First-principles data

Task: estimate the DFT (r2SCAN) result for Pd4 Se1(001) [P4̄2₁c, no. 114] (11.3 Å thin film) (remark: doubtful: it includes the strain energy of another functional's geometry).
Answer: surface energy γ 1.2 J/m²

Q: What does DFT (r2SCAN) give for Pb2 Se1 Te1(001) [P1̄, no. 2] (21.8 Å thin film)?
A: The surface energy γ is 0.3 J/m².

Q: What does DFT (PBEsol) give for Pb4 Pt1(001) [Ccce, no. 68] (6.7 Å thin film)?
A: The surface energy γ is 0.6 J/m².

Task: estimate the DFT (PBEsol) result for CaF2-type cobalt disilicide(110) (3.8 Å thin film).
Answer: surface energy γ 1.9 J/m²

Task: estimate the MACE-MPA-0 (machine-learned potential) result for the (100) facet of niobium diphosphide (NbP₂) [C2/m, no. 12] (7.7 Å thin film).
Answer: surface energy γ 1.8 J/m²

Q: What does DFT (PBE) give for the (110) surface of B2 AlPd [Pm-3m] (6.5 Å film) (remark: doubtful: it includes the strain energy of another functional's geometry)?
A: The surface energy γ is 1.2 J/m².

Q: What does DFT (r2SCAN) give for cubic indium mononitride(110) (10.6 Å thin film)?
A: The surface energy γ is 1.5 J/m².

Task: estimate the TPSS result for the (11-20) surface of BeCdSSe [R3m] (7.7 Å film) (remark: doubtful: it includes the strain energy of another functional's geometry).
Answer: surface energy γ 0.2 J/m²